DFT results

According to GGA-PBEsol, a neutral Li-on-Sc antisite in Na2LiScCl6 in R3 (40-atom cell) has a calculated widest band gap in the vicinity of the Fermi level of 1.901 eV and a calculated E_LUMO − E_HOMO of 1.401 eV.

According to LAK, a neutral Al vacancy (site 2 of 5) in GaAl5N5P in Cm (36-atom cell) has a calculated widest band gap in the vicinity of the Fermi level of 1.740 eV and a calculated E_LUMO − E_HOMO of 0.000 eV.

According to HSE, ruthenium replacing silicon (RuSi) in O₃SiZn ilmenite (substitution level 1/8) (remark: doubtful) has a calculated widest band gap in the vicinity of the Fermi level of 2.358 eV.

At the mBEEF level, selenium replacing carbon (SeC) in antifluorite CMg₂ (substitution level 1/16) (remark: doubtful: the moment doesn't fit the electron count, so bands are partly filled on this k-mesh) shows a calculated widest band gap in the vicinity of the Fermi level of 0.706 eV and a calculated E_LUMO − E_HOMO of 0.000 eV.

At the GGA-PBEsol level, Sb substituting for Ag in AgAlS2 in P3m1 (1 in 9) (remark: doubtful: the moment doesn't fit the electron count, so bands are partly filled on this k-mesh) shows a calculated widest band gap in the vicinity of the Fermi level of 0.678 eV and a calculated E_LUMO − E_HOMO of 0.000 eV. Experimentally, undoped AgAlS2 (chalcopyrite, I-42d) has a band gap of 3.13 eV.

At the HSE level, ilmenite CdO₃Sn shows a calculated widest band gap in the vicinity of the Fermi level of 2.791 eV and a calculated E_LUMO − E_HOMO of 2.791 eV. Experiment gives it a band gap of 3.07 eV (ilmenite).

According to HSE, a neutral vacancy on the manganese sublattice (VMn) in CuMnRbTe₂ in Imm2, No. 44 (simulation box of 30 atoms) has a calculated widest band gap in the vicinity of the Fermi level of 1.712 eV, a calculated E_LUMO − E_HOMO of 0.000 eV, a net spin magnetic moment per cell of 3 Bohr magnetons and a maximum local spin moment of 4.364 Bohr magnetons.

At the HSE level, a neutral bismuth-on-tellurium antisite defect (BiTe) in BiLaTe in Pnma, No. 62 (simulation box of 24 atoms) shows a calculated widest band gap in the vicinity of the Fermi level of 0.254 eV and a calculated E_LUMO − E_HOMO of 0.000 eV.

According to DD-r2SCANH, C substituting for N in Sr4N2HBr in R-3m (1 in 8) (remark: doubtful) has a calculated widest band gap in the vicinity of the Fermi level of 2.006 eV.

According to HSE, sulfur replacing nitrogen (SN) (site 7 of 8) in Ga₃In₅N₈ in Pm, No. 6 (substitution level 1/16) has a calculated widest band gap in the vicinity of the Fermi level of 0.969 eV and a calculated E_LUMO − E_HOMO of 0.000 eV.

At the HSE06+D3(BJ) level, a neutral vacancy on the iodine sublattice (VI) in BrHIY in R3m, No. 160 (simulation box of 28 atoms) shows a calculated widest band gap in the vicinity of the Fermi level of 2.203 eV, a calculated E_LUMO − E_HOMO of 1.321 eV, a net spin magnetic moment per cell of 1 Bohr magnetons and a maximum local spin moment of 0.141 Bohr magnetons.

At the HISS+SOC level, selenium replacing zinc (SeZn) in gahnite (Al₂O₄Zn) (x_Se = 12.5%) shows a calculated widest band gap in the vicinity of the Fermi level of 4.601 eV and a calculated E_LUMO − E_HOMO of 4.601 eV.

At the r2SCAN+rVV10 level, Au substituting for Ge in HfGeO4 in I41/a (1 in 4) (remark: doubtful) shows a calculated widest band gap in the vicinity of the Fermi level of 1.937 eV.

According to r²SCAN, phosphorus replacing selenium (PSe) (site 3 of 3) in a sheet of SSe₃Zr₂ (substitution level 1/18) has a calculated widest band gap in the vicinity of the Fermi level of 0.865 eV and a calculated E_LUMO − E_HOMO of 0.000 eV.

At the evGW@r2SCAN level, I₄LiNa₃ in Cmmm, No. 65 shows a calculated widest band gap in the vicinity of the Fermi level of 6.382 eV and a calculated E_LUMO − E_HOMO of 6.382 eV.

According to SG4, zinc replacing magnesium (ZnMg) in AgAlMg₂S₄ in I-42m, No. 121 (substitution level 1/10) has a calculated widest band gap in the vicinity of the Fermi level of 2.314 eV and a calculated E_LUMO − E_HOMO of 2.314 eV.